clean (110)-oriented InP surface, surface P atom (bonded to 3 In, and to O of the adsorbate; 0.2 Å below the adsorbate-free surface's top heavy atom) beside reacted H2O2 (split into O (on P) and H2O (on In)), adsorption density 0.68 nm⁻²
functional: PBEsol ΔSCF on r2SCAN+rVV10 geometries
remark: its lab check passed, but had no case like this; other products may be lower
P 2p3/2 binding energy (referenced to the vacuum level of the adsorbate-free surface, calibrated to one measured line): 134.87 eV
P 2p3/2 binding energy shift relative to the substrate peak: 1.36 eV

SiO2 on Ge(001), added P atom (bonded to 1 O at 1.61 Å and 2 Ge at 2.39 to 2.40 Å; 0.6 Å into the Ge from the interface) at a Ge dangling bond (backed by two Ge and one O) with P in place of the Ge (charge 0; 0.6 Å into the Ge from the interface) in a stack
functional: r2SCAN ΔSCF on HSE06 geometries
remark: atoms' shifts narrowly missed their lab check; one small model of the interface
P 2p3/2 BE (vs. Ge VBM, calibrated to one measured peak): 130.15 eV

bare Cu(111), P atom (bonded to 3 N, and to Cu of the surface) of intact adsorbed P(NMe2)3, coverage 1.14 per nm²
functional: RPBE ΔSCF on r2SCAN+rVV10 geometries
remark: its lab check passed, but had no case like this
binding energy of the P 2p3/2 photoemission line (zero at the Fermi level, calibrated using one measured line): 131.97 eV

α-cristobalite SiO2(101) with 2.4 OSiMe3 and 2.4 OH per nm², P atom (in a molecule with no bond to the surface; bonded to 3 O and C) of intact adsorbed BuPO3H2, coverage 0.61 per nm²
functional: PBEsol ΔSCF on r2SCAN+rVV10 geometries
remark: its lab check passed, but had no case like this; one of several forms of this termination
P 2p3/2 binding energy (referenced to the vacuum level of the adsorbate-free surface, calibrated to one measured line): 137.95 eV

hydroxylated monoclinic ZrO2(-111), with 4.5 bridging OH per nm², P atom (in ClP; bonded to Cl, and to 2 O of the surface) of reacted PCl3 (split into ClP (on O) and 2 × Cl (on Zr)), coverage 0.75 per nm²
functional: PBEsol ΔSCF on r2SCAN+rVV10 geometries
remark: its lab check passed, but had no case like this; other products may be lower
P 2p3/2 binding energy (referenced to the vacuum level of the adsorbate-free surface, calibrated to one measured line): 137.31 eV